Calculated properties

r²SCAN+U predicts that V₄SrO₁₀ in Cm has a hole effective mass along [010] of 2.4 m₀ and an a-axis hole mass mh,a of 13 m₀.
r2SCAN meta-GGA gives EuCu2Sn2 in C2/m a Vzz at the Eu nucleus of 5.73 ×10²¹ V/m², an asymmetry parameter η of the Eu EFG tensor of 0.87, an absolute value of the nuclear quadrupole coupling constant of europium of 125 MHz, a frequency of the uppermost Eu NQR line of 33.8 MHz, a Vzz at the Cu nucleus of 1.93 ×10²¹ V/m² and an asymmetry parameter η of the Cu EFG tensor of 0.76.
r²SCAN+rVV10 gives Y4AuAsTe2 in P2/m a shear modulus μ of 31.9 GPa, a Young's modulus E of 83.0 GPa, a Poisson's ratio (μ) of 0.30, a density of 6.76 g/cc, an incompressibility K of 69.3 GPa and a universal anisotropic index of 1.7.
r2SCAN meta-GGA predicts that Ni6AsP in Amm2 has a density of states at the Fermi energy of 0.71 per eV per atom.
r²SCAN+U gives VPuF₆ in C2/m a number of electrons in occupied 2p states per F atom of 5.5 and a centre of gravity of the occupied F 2p states with respect to the top of the valence band of -5.38 eV.
r2SCAN meta-GGA gives Mo₂LaO₇F in P2/c a stiffness coefficient c11 of 90.7 GPa, a stiffness coefficient c12 of 15.7 GPa, a stiffness coefficient c13 of 16.6 GPa, a stiffness coefficient c22 of 135 GPa, a stiffness coefficient c23 of 76.6 GPa and a stiffness coefficient c33 of 178 GPa.
r²SCAN+U gives TiCr₂O₅ in C2/c a shear modulus μ of 112 GPa, a Young's modulus E of 284 GPa, a Poisson's ratio (μ) of 0.27, a density of 4.72 g/cc, an incompressibility K of 201 GPa and a universal anisotropic index of 0.44.
r2SCAN meta-GGA predicts that Sn₄PtRhBa₂ in Amm2 has a ratio of absorption cross-section to particle volume for a small sphere suspended in water at wavelengths of 400 to 700 nm of 17 μm²/μm³ and a ratio of absorption cross-section to particle volume for a small sphere suspended in water at wavelengths of 700 to 1350 nm of 9.7 μm²/μm³.